Relaxed structures from a DFT study of Al(CH3)ClF adsorbed on Al/Ru-terminated RuAl(110)

They can include metastable forms and reference structures, such as a clean host or a free molecule. Learned potentials proposed many of the starting structures, and made any amorphous part.

A slab (Al33CClFH3Ru32), relaxed in rev-vdW-DF2 with the first 32 atoms held:
71
Lattice="10.3674 0 0 -3.4558 9.7744 0 0 0 25" pbc="T T F"
Ru 0.864 1.222 6
Al 3.456 1.222 6
Ru 6.048 1.222 6
Al 8.639 1.222 6
Al 0 3.665 6
Ru 2.592 3.665 6
Al 5.184 3.665 6
Ru 7.776 3.665 6
Ru -0.864 6.109 6
Al 1.728 6.109 6
Ru 4.32 6.109 6
Al 6.912 6.109 6
Al -1.728 8.553 6
Ru 0.864 8.553 6
Al 3.456 8.553 6
Ru 6.048 8.553 6
Al 0 0 8.116
Ru 2.592 0 8.116
Al 5.184 0 8.116
Ru 7.776 0 8.116
Ru -0.864 2.444 8.116
Al 1.728 2.444 8.116
Ru 4.32 2.444 8.116
Al 6.912 2.444 8.116
Al -1.728 4.887 8.116
Ru 0.864 4.887 8.116
Al 3.456 4.887 8.116
Ru 6.048 4.887 8.116
Ru -2.592 7.331 8.116
Al 0 7.331 8.116
Ru 2.592 7.331 8.116
Al 5.184 7.331 8.116
Ru 0.855 1.231 10.209
Al 3.453 1.216 10.197
Ru 6.048 1.22 10.206
Al 8.644 1.233 10.226
Ru 7.782 3.65 10.208
Ru 2.586 3.665 10.207
Al 5.186 3.672 10.215
Ru -0.853 6.115 10.209
Al 1.71 6.087 10.227
Ru 4.311 6.118 10.208
Al 6.908 6.104 10.203
Ru 0.876 8.545 10.21
Al -1.724 8.557 10.214
Al 3.462 8.56 10.211
Ru 6.047 8.552 10.207
Al -0.004 3.673 10.301
Al 8.63 4.9 12.241
Ru 2.618 0.021 12.293
Ru 7.785 0.005 12.293
Ru 4.303 2.411 12.284
Al 1.698 2.468 12.297
Al 6.873 2.459 12.329
Al 3.477 4.859 12.309
Ru 6.039 4.911 12.301
Al -0.022 7.343 12.334
Ru 2.596 7.322 12.274
Al 5.169 7.343 12.348
Ru 7.747 7.338 12.291
Al -3.423 9.766 12.314
Al 1.754 9.755 12.338
Ru 9.436 2.407 12.443
Ru 0.891 4.938 12.507
Al -0.371 4.078 14.448
C 1.503 4.929 14.852
H 1.801 5.983 14.873
Cl -0.492 1.919 14.968
H 2.383 4.286 14.959
F -1.495 4.862 15.421
H 0.965 4.831 15.829

A slab (Al33CClFH3Ru32), relaxed in rev-vdW-DF2 with the first 32 atoms held:
71
Lattice="10.3674 0 0 -3.4558 9.7744 0 0 0 25" pbc="T T F"
Ru 0.864 1.222 6
Al 3.456 1.222 6
Ru 6.048 1.222 6
Al 8.639 1.222 6
Al 0 3.665 6
Ru 2.592 3.665 6
Al 5.184 3.665 6
Ru 7.776 3.665 6
Ru -0.864 6.109 6
Al 1.728 6.109 6
Ru 4.32 6.109 6
Al 6.912 6.109 6
Al -1.728 8.553 6
Ru 0.864 8.553 6
Al 3.456 8.553 6
Ru 6.048 8.553 6
Al 0 0 8.116
Ru 2.592 0 8.116
Al 5.184 0 8.116
Ru 7.776 0 8.116
Ru -0.864 2.444 8.116
Al 1.728 2.444 8.116
Ru 4.32 2.444 8.116
Al 6.912 2.444 8.116
Al -1.728 4.887 8.116
Ru 0.864 4.887 8.116
Al 3.456 4.887 8.116
Ru 6.048 4.887 8.116
Ru -2.592 7.331 8.116
Al 0 7.331 8.116
Ru 2.592 7.331 8.116
Al 5.184 7.331 8.116
Ru 0.852 1.227 10.209
Al 3.452 1.216 10.214
Ru 6.045 1.21 10.209
Al -0.009 3.657 10.226
Ru 2.592 3.666 10.207
Al 5.187 3.67 10.203
Ru 7.793 3.665 10.208
Ru -0.863 6.109 10.206
Al 1.723 6.101 10.21
Ru 4.308 6.114 10.209
Al 6.906 6.104 10.215
Ru 0.875 8.544 10.209
Al -1.723 8.557 10.197
Al 3.471 8.578 10.226
Ru 6.046 8.558 10.206
Al 8.63 1.222 10.302
Al 6.897 2.449 12.242
Al 5.164 0.016 12.334
Al 10.333 0.019 12.296
Al 1.747 2.415 12.314
Ru 4.303 2.467 12.291
Ru 0.863 4.876 12.293
Al 3.44 4.896 12.348
Ru 6.022 4.887 12.302
Al 8.612 4.918 12.33
Al 0.027 7.312 12.338
Ru 2.603 7.329 12.273
Al 5.219 7.321 12.31
Ru -2.566 7.358 12.284
Ru -0.875 9.742 12.294
Ru -0.851 2.519 12.443
Ru 4.279 9.733 12.504
Al 8.126 1.435 14.45
H 3.686 8.445 14.792
C 4.504 9.172 14.868
Cl -0.246 2.266 14.968
H 5.45 8.647 15.04
F 7.013 2.254 15.408
H 4.255 9.682 15.83

A slab (Al33CClFH3Ru32), relaxed in rev-vdW-DF2 with the first 32 atoms held:
71
Lattice="10.3674 0 0 -3.4558 9.7744 0 0 0 25" pbc="T T F"
Ru 0.864 1.222 6
Al 3.456 1.222 6
Ru 6.048 1.222 6
Al 8.639 1.222 6
Al 0 3.665 6
Ru 2.592 3.665 6
Al 5.184 3.665 6
Ru 7.776 3.665 6
Ru -0.864 6.109 6
Al 1.728 6.109 6
Ru 4.32 6.109 6
Al 6.912 6.109 6
Al -1.728 8.553 6
Ru 0.864 8.553 6
Al 3.456 8.553 6
Ru 6.048 8.553 6
Al 0 0 8.116
Ru 2.592 0 8.116
Al 5.184 0 8.116
Ru 7.776 0 8.116
Ru -0.864 2.444 8.116
Al 1.728 2.444 8.116
Ru 4.32 2.444 8.116
Al 6.912 2.444 8.116
Al -1.728 4.887 8.116
Ru 0.864 4.887 8.116
Al 3.456 4.887 8.116
Ru 6.048 4.887 8.116
Ru -2.592 7.331 8.116
Al 0 7.331 8.116
Ru 2.592 7.331 8.116
Al 5.184 7.331 8.116
Ru 0.858 1.231 10.205
Al 3.446 1.204 10.17
Ru 6.047 1.235 10.247
Al 8.636 1.218 10.193
Al -0.004 3.681 10.208
Ru 2.589 3.663 10.207
Ru 7.764 3.655 10.243
Ru -0.873 6.121 10.208
Al 1.723 6.105 10.204
Ru 4.318 6.106 10.211
Al 6.901 6.09 10.226
Ru 0.872 8.548 10.206
Ru 6.06 8.549 10.204
Al -1.72 8.566 10.218
Al 3.46 8.555 10.207
Al 5.198 3.687 10.25
Ru 2.639 0.052 12.303
Ru -0.848 2.414 12.27
Ru 4.274 2.403 12.287
Al 1.7 2.471 12.342
Al -1.704 4.871 12.319
Ru 0.869 4.915 12.303
Al 3.464 4.866 12.317
Ru -2.583 7.335 12.279
Ru 2.58 7.309 12.289
Al 5.163 7.346 12.316
Al -0.014 7.357 12.343
Al 1.77 9.744 12.334
Al -3.402 9.762 12.342
Ru 4.378 9.761 12.279
Ru 6.06 4.952 12.438
Al 6.926 2.428 12.459
F 6.798 2.346 14.418
Al 5.251 3.298 14.492
Cl 6.18 5.319 14.922
H 3.626 1.801 15.829
C 4.06 2.8 15.97
H 3.237 3.524 16.061
H 4.635 2.806 16.91

A slab (Al33CClFH3Ru32), relaxed in rev-vdW-DF2 with the first 32 atoms held:
71
Lattice="10.3674 0 0 -3.4558 9.7744 0 0 0 25" pbc="T T F"
Ru 0.864 1.222 6
Al 3.456 1.222 6
Ru 6.048 1.222 6
Al 8.639 1.222 6
Al 0 3.665 6
Ru 2.592 3.665 6
Al 5.184 3.665 6
Ru 7.776 3.665 6
Ru -0.864 6.109 6
Al 1.728 6.109 6
Ru 4.32 6.109 6
Al 6.912 6.109 6
Al -1.728 8.553 6
Ru 0.864 8.553 6
Al 3.456 8.553 6
Ru 6.048 8.553 6
Al 0 0 8.116
Ru 2.592 0 8.116
Al 5.184 0 8.116
Ru 7.776 0 8.116
Ru -0.864 2.444 8.116
Al 1.728 2.444 8.116
Ru 4.32 2.444 8.116
Al 6.912 2.444 8.116
Al -1.728 4.887 8.116
Ru 0.864 4.887 8.116
Al 3.456 4.887 8.116
Ru 6.048 4.887 8.116
Ru -2.592 7.331 8.116
Al 0 7.331 8.116
Ru 2.592 7.331 8.116
Al 5.184 7.331 8.116
Ru 0.863 1.222 10.21
Al 3.459 1.224 10.204
Ru 6.062 1.221 10.206
Al 8.631 1.213 10.222
Al -0.001 3.662 10.213
Ru 2.584 3.669 10.207
Al 5.181 3.662 10.213
Ru 7.779 3.664 10.206
Ru -0.857 6.103 10.205
Al 1.738 6.13 10.232
Ru 4.317 6.113 10.209
Al 6.915 6.111 10.2
Al -1.729 8.549 10.214
Ru 0.865 8.544 10.21
Ru 6.042 8.557 10.206
Al 3.447 8.55 10.284
Ru 2.58 0.019 12.294
Al 5.173 0 12.263
Ru 4.298 2.445 12.3
Ru 9.503 2.431 12.291
Al 1.717 2.451 12.347
Al 6.892 2.466 12.328
Al -1.704 4.873 12.335
Ru 0.872 4.885 12.285
Al 3.488 4.877 12.314
Ru 6.072 4.906 12.288
Al -0.034 7.342 12.321
Al 5.156 7.347 12.3
Ru 7.757 7.307 12.296
Al -3.444 9.752 12.33
Ru 7.78 0.056 12.39
Ru 2.538 7.304 12.472
Al 2.974 8.923 14.608
F 4.615 9.438 14.773
Cl 2.764 6.719 14.948
H 5.2 1.219 15.517
H 0.676 9.566 15.564
C 5.164 0.139 15.729
H 1.951 9.767 16.794

A slab (Al33CClFH3Ru32), relaxed in rev-vdW-DF2 with the first 32 atoms held:
71
Lattice="10.3674 0 0 -3.4558 9.7744 0 0 0 25" pbc="T T F"
Ru 0.864 1.222 6
Al 3.456 1.222 6
Ru 6.048 1.222 6
Al 8.639 1.222 6
Al 0 3.665 6
Ru 2.592 3.665 6
Al 5.184 3.665 6
Ru 7.776 3.665 6
Ru -0.864 6.109 6
Al 1.728 6.109 6
Ru 4.32 6.109 6
Al 6.912 6.109 6
Al -1.728 8.553 6
Ru 0.864 8.553 6
Al 3.456 8.553 6
Ru 6.048 8.553 6
Al 0 0 8.116
Ru 2.592 0 8.116
Al 5.184 0 8.116
Ru 7.776 0 8.116
Ru -0.864 2.444 8.116
Al 1.728 2.444 8.116
Ru 4.32 2.444 8.116
Al 6.912 2.444 8.116
Al -1.728 4.887 8.116
Ru 0.864 4.887 8.116
Al 3.456 4.887 8.116
Ru 6.048 4.887 8.116
Ru -2.592 7.331 8.116
Al 0 7.331 8.116
Ru 2.592 7.331 8.116
Al 5.184 7.331 8.116
Ru 0.866 1.224 10.211
Al 3.461 1.226 10.204
Ru 6.057 1.209 10.208
Al 8.651 1.24 10.226
Al 5.188 3.65 10.208
Ru 2.595 3.667 10.207
Ru 7.787 3.676 10.243
Ru -0.863 6.096 10.247
Al 1.738 6.127 10.17
Ru 4.326 6.1 10.205
Al 6.916 6.113 10.193
Al 3.448 8.539 10.218
Al -1.732 8.55 10.207
Ru 0.856 8.557 10.206
Ru 6.036 8.556 10.204
Al -0.014 3.643 10.25
Ru 2.604 0.021 12.289
Ru 4.315 2.416 12.303
Al 1.72 2.464 12.317
Al 6.888 2.459 12.319
Ru 0.91 4.927 12.288
Al 3.484 4.859 12.342
Ru 6.032 4.916 12.27
Ru 2.544 7.279 12.303
Al 5.13 7.343 12.342
Ru 7.717 7.344 12.279
Al -0.042 7.361 12.334
Al 1.742 9.748 12.344
Al -3.435 9.759 12.316
Ru 4.31 9.77 12.279
Ru 9.491 2.379 12.439
Al 8.625 4.902 12.46
F -1.613 4.986 14.418
Al -0.066 4.034 14.492
Cl 9.373 2.012 14.922
H 1.566 5.524 15.831
C 1.121 4.53 15.974
H 1.936 3.798 16.074
H 0.539 4.535 16.91
